Calculated properties

Cl-adsorbed In0.5Ga0.5As(110) (θ = 2.7 Cl/nm², initially adsorbate-free surface) (1.46 nm² cell) was studied in r2SCAN+rVV10 (remark: a rebuilt layer, which a real surface needn't reach; the alloy is an ordered stand-in), where its mean Bader net atomic charge of added chlorine atoms bonded to 1 gallium and 1 indium equals -0.62 e, its mean Cl-In bond length for added Cl bonded to 1 Ga and 1 In equals 2.561 Å and its mean Cl–Ga interatomic distance for added Cl bonded to 1 Ga and 1 In equals 2.356 Å.